Calculated properties

hafnium zirconium tin selenide (HfZr2SnSe8) (P-3m1, #164), substitutional vanadium impurity at the Hf site, substitution level 1/4 | optB88-vdW | maximum site-projected spin moment: 1.459 μB
strontium nickel fluoride (SrNiF4), film, in (010) orientation,, ~7 Å thick, indexed on the ordered crystal's axes, outermost F replaced by H | HSE12s | maximum site-projected spin moment: 1.645 μB